DFT-r2SCAN gives Sr2AlZrO6 [Fm-3m] a net magnetization of 0.093 T and a P(EF) of -74 %.

DFT-r2SCAN predicts that AgMg4Sc5 [P4/mmm, tetragonal] has a net magnetization of 0.013 T and a P(EF) of -2 %.

DFT-r2SCAN gives Ag2CuF6Sr [P2_1/c, monoclinic] a net magnetization of 0.079 T.

r2SCAN+rVV10 gives CrSe4Tl4 [C2/m, monoclinic] a net magnetization of 0.13 T and a P(EF) of 32 %.

DFT-r2SCAN gives AlHfMn [Amm2, orthorhombic] a net magnetization of 0.24 T and a P(EF) of -2 %.

r2SCAN+rVV10 predicts that AuTe4V [P2_1/c, monoclinic] has a net magnetization of 0.16 T and a P(EF) of 62 %.

DFT-r2SCAN gives La4NiZn [P21/m] a net magnetization of 0.023 T and a P(EF) of -3 %.

r2SCAN+rVV10 gives Na2PaS6Sr3 [C2/m, monoclinic] a net magnetization of 0.039 T.

r2SCAN+U+rVV10 predicts that CrF6H8N2 [P-3m1, trigonal] has a net magnetization of 0.17 T.

DFT-r2SCAN gives RhPtAl [Pnma] a net magnetization of 0.070 T and a P(EF) of -3 %.

r2SCAN+U predicts that CrIn2O8Pu [Cmmm, orthorhombic] has a net magnetization of 0.31 T.

r2SCAN+U gives CaZnCoF6 [P-31c] a net magnetization of 0.30 T.

DFT-r2SCAN predicts that Co5NiTi4 [P4/mmm, tetragonal] has a net magnetization of 0.31 T and a P(EF) of 8 %.

DFT-r2SCAN gives Cu3S8Sn3 [R-3m, rhombohedral] a net magnetization of 0.042 T and a P(EF) of -100 %.

r2SCAN+rVV10 gives RbPu2SbS8 [Cm] a net magnetization of 0.31 T.

r2SCAN+U gives SrNpVO6 [P312] a net magnetization of 0.18 T.

r2SCAN+rVV10 gives Bi4Te7V [P-3m1, trigonal] a net magnetization of 0.088 T.

DFT-r2SCAN predicts that MnNbNi2 [P4/mmm, tetragonal] has a net magnetization of 0.43 T and a P(EF) of -89 %.

DFT-r2SCAN predicts that I6NbO18Rb2 [R-3, rhombohedral] has a net magnetization of 0.026 T.

DFT-r2SCAN gives Fe3Co3Ni2 [Immm] a net magnetization of 2.03 T and a P(EF) of -38 %.

DFT-r2SCAN gives CoMn4Pt15 [P4/mmm, tetragonal] a net magnetization of 0.85 T and a P(EF) of 20 %.

DFT-r2SCAN predicts that BeCe2Ir3 [R-3m, rhombohedral] has a net magnetization of 0.093 T and a P(EF) of 57 %.

DFT-r2SCAN predicts that Zr3Co6P5 [Pmmn] has a net magnetization of 0.042 T and a P(EF) of 12 %.

DFT-r2SCAN gives S6V5 [P-31c, trigonal] a net magnetization of 0.13 T and a P(EF) of 76 %.